Computed values

## Y3Al3V2O12 (Ia-3d)
r²SCAN+U results
volumetric swelling on lithium uptake: 1.7 %
average Li intercalation voltage: -0.81 V
E_hull of the Li-filled phase (that phase excluded from the hull): 56 meV atom⁻¹
avg. E_bind per interstitial Li atom: -0.81 eV

## Y5V2O12 (P-1)
r²SCAN+U results
volumetric swelling on lithium uptake: 0.4 %
average Li intercalation voltage: 2.34 V
E_hull of the Li-filled phase (that phase excluded from the hull): -4 meV atom⁻¹
avg. E_bind per interstitial Li atom: 2.34 eV